## manganese at the Σ5 [001](210) symmetrical tilt grain boundary in fcc rhodium, 1.24 solutes per nm² of boundary
RPBE results
remark: the same calculation in r2SCAN missed its lab check; the functionals disagree on the sign
E_seg at the most stable site (reference: most stable site in bulk Rh, negative = bound): 0.00 eV